According to r²SCAN, from the elastic constants, Nb₆AgBi [Cmcm] has a polycrystalline longitudinal sound velocity of 4.01 km/s, a polycrystalline shear wave velocity vs of 1.67 km/s and a Debye temperature θD calculated from elastic constants of 195 K.
At the r²SCAN+rVV10, from the elastic constants level, K₄IrAgSn₉ [Fmm2] shows a polycrystalline longitudinal sound velocity of 2.14 km/s, a polycrystalline shear wave velocity vs of 1.02 km/s and a Debye temperature θD calculated from elastic constants of 101 K.
At the r²SCAN+rVV10, from the elastic constants level, Ag₂HgSnTe₄ [P-42m] shows a polycrystalline longitudinal sound velocity of 3.02 km/s, a polycrystalline shear wave velocity vs of 1.34 km/s and a Debye temperature θD calculated from elastic constants of 139 K.
According to r²SCAN, from the elastic constants, Sc₂MgCu₂ [P4/mbm] has a polycrystalline longitudinal sound velocity of 4.94 km/s, a polycrystalline shear wave velocity vs of 2.20 km/s and a Debye temperature θD calculated from elastic constants of 279 K.
At the PBEsol, from the elastic constants level, La3B3N [P-1] shows a polycrystalline longitudinal sound velocity of 4.69 km/s, a polycrystalline shear wave velocity vs of 2.72 km/s and a Debye temperature θD calculated from elastic constants of 334 K.
According to r²SCAN+rVV10, from the elastic constants, RbGaSe₃ [P2₁/c] has a polycrystalline longitudinal sound velocity of 2.30 km/s, a polycrystalline shear wave velocity vs of 1.13 km/s and a Debye temperature θD calculated from elastic constants of 119 K.
According to r²SCAN+rVV10, from the elastic constants, Na₂Ti₄O₉ [P-3c1] has a polycrystalline longitudinal sound velocity of 7.10 km/s, a polycrystalline shear wave velocity vs of 3.78 km/s and a Debye temperature θD calculated from elastic constants of 556 K.
According to r²SCAN, from the elastic constants, YPd [Pnma] has a polycrystalline longitudinal sound velocity of 4.16 km/s, a polycrystalline shear wave velocity vs of 1.94 km/s and a Debye temperature θD calculated from elastic constants of 230 K.
According to r²SCAN+rVV10, from the elastic constants, MoAs23Te12Se24 [P1] has a polycrystalline longitudinal sound velocity of 3.04 km/s, a polycrystalline shear wave velocity vs of 1.82 km/s and a Debye temperature θD calculated from elastic constants of 194 K.